Within r²SCAN+rVV10 on r²SCAN geometries, the recoil ejection of H from the surface of silicon (111) terminated by hydrogen on each top silicon atom, then given 10.4 more hydrogen atoms per nm² (momentum imparted along the outward normal to the topmost atom, H, held to the surface by 1 H-Si bond, 1.15 nm² surface cell at 0 K) (remark: the same calculation in r2SCAN missed its lab check on differences between elements' cohesive energies) is found to have a frozen-atom removal energy (to take neutral H far away with every atom frozen) of 3.67 eV.